First-principles data

When the cubic InP (100)/orthorhombic OsP₂ (101) interface is calculated with r2SCAN+rVV10, the work of separation is 2.27 J m-2, the minimum atom–atom distance between film and substrate is 2.12 Å and the interfacial dipole energy is 0.677 eV.
When the zinc-blende AlSb (110)/cubic ScAuSn (110) heterointerface is calculated with r2SCAN+rVV10 with HSE06 band edges, the valence-band edge of AlSb above that of ScAuSn is -1.22 eV and the conduction-band edge of AlSb above that of ScAuSn is 0.174 eV.
We ran r2SCAN+rVV10 with HSE06 band edges on the rock-salt LiI (100)/orthorhombic SrCaSn (001) heterointerface and found that its valence-band edge of LiI above that of SrCaSn is -3.74 eV and its conduction-band edge of LiI above that of SrCaSn is 0.600 eV.
When MnTa₂ in I4/mcm is calculated with DFT (r2SCAN), the density ρ is 14.29 g/cm³, the cohesive energy (E_coh) is 6.32 eV atom⁻¹ and the density of states at the Fermi energy is 0.925 per eV per atom.